Calculated properties

transition-state theory on rev-vdW-DF2//r²SCAN+rVV10 run on otherwise clean InAs(001)-β2(2×4), reaction PH3(g) + Cl* → PH2* + HCl(g) (exchange with a surface group; the molecule's H atom bonds to the surface group's Cl atom, and the rest of the molecule stays on the surface) at a surface In atom at the trench's edge, a neighbouring As bears H, 2.96 nm² cell (remark: not checked against measurements; the products lie above the transition state; the saddle may be that of another motion) finished: log10 of the rate of crossing the barrier in s⁻¹ (from the gas at 1 Torr, per free site, 400 °C) = -1.3, log10 of the rate of crossing the barrier in s⁻¹ (from the gas at 1 Torr, per free site, 550 °C) = -0.5, log10 of the rate of crossing the barrier in s⁻¹ (from the gas at 1 Torr, per free site, 700 °C) = 0.2, log10 of the rate constant of crossing the barrier in s⁻¹ (from the adsorbed state, 400 °C) = 4.6, log10 of the rate constant of crossing the barrier in s⁻¹ (from the adsorbed state, 550 °C) = 6.1, log10 of the rate constant of crossing the barrier in s⁻¹ (from the adsorbed state, 700 °C) = 7.2
CCSD(T) with measured sublimation enthalpies and rev-vdW-DF2's formation energy of the solid run on reaction 3 Ni(tmeda)Cl2(g) + 7 AlI3(g) → Ni3Al(s) + 6 AlClI2(g) + 3 tmeda(g) + 9/2 I2(g), tmeda: tetramethylethylenediamine finished: reaction enthalpy at 298 K = 5.94 eV
r²SCAN+rVV10 run on a shorted capacitor of polar (Pca21) Hf0.5Zr0.5O2 (001) between Mo(110) electrodes, 8 cation planes thick, ordered alloy, bcc Mo strained to fit the film, abrupt single-domain model, polarization counted from cubic fluorite, polarized from bottom to top, with one added H atom between cation planes 3 and 4 from the bottom, one per 79 Å², neutral cell, planes counted from the interface that the polarization points away from (remark: not checked against measurements) finished: density of states at the Fermi level in cation plane 7 = 0.0088 per eV per cation, density of states at the Fermi level in cation plane 8 = 0.16 per eV per cation
r²SCAN+rVV10 run on amorphous InGaZnO4 with 6.9 OH per nm², band of the bend of OH bonded to In and Zr (the 2nd highest in wavenumber of 3 such; one mode per cell) at the reacting site after the step O-ZrCl3* + H2O → O-ZrCl2(OH)* + HCl (earlier: ZrCl4 binds at O-H and loses Cl as HCl), 1.2 nm² cell (remark: not checked against measurements; one small patch, and a learned potential made the glass; other bonds also changed, which the equation doesn't show; the product may have lower forms) finished: infrared intensity (per cell, field normal to the surface) = 65 km/mol